crystal  space group  system  functional  remark  result
LaNbVSi2C  P4/mmm  -  DFT (PBEsol)  -  average DOS within approximately ±0.4 eV of the Fermi level 0.597 states/eV per atom
orthorhombic ordered TiMo₀.₅W₀.₅Ag₃Al₃  Fmmm  +2.4% [010] uniaxial strain  DFT-LDA  -  average DOS within approximately ±0.4 eV of the Fermi level 0.699 states/eV per atom
trigonal VSn₂PtSe₈  P3m1  +1.6% [0001] uniaxial strain  MS-PBEl  -  average DOS within approximately ±0.4 eV of the Fermi level 0.262 states/eV per atom; spin polarization P close to the Fermi level 52.59 %; maximum local spin moment 1.723 μ_B
SrCa3Ru2Ga2  Cm  -  HSE03  -  average DOS within approximately ±0.4 eV of the Fermi level 0.585 states/eV per atom
tetragonal Sr₃Fe₂O₄Cl₂  I4/mmm  -  HSEsol  doubtful: the run may have ended in a false, metastable or unconverged electronic or spin state  average DOS within approximately ±0.4 eV of the Fermi level 0.075 states/eV per atom; spin polarization P close to the Fermi level -99.92 %
orthorhombic PdAgCuO₄  Imma  (001) biaxial strain, ε = +1%  SOGGA  -  average DOS within approximately ±0.4 eV of the Fermi level 0.497 states/eV per atom
orthorhombic IrCr₂SbO₈  Cmmm  -1.5% [001] uniaxial strain  DFT (PBEsol)  -  average DOS within approximately ±0.4 eV of the Fermi level 0.275 states/eV per atom; spin polarization P close to the Fermi level 79.20 %; maximum local spin moment 2.291 μ_B; strain energy per atom 2.872 meV per atom; stress along the uniaxial loading direction (positive for tension) -5.680 GPa
monoclinic C₂₆H₁₂Br₄GaS₁₄  P2₁/m  (001) biaxial strain, ε = +0.8%  DFT-LDA  -  average DOS within approximately ±0.4 eV of the Fermi level 0.058 states/eV per atom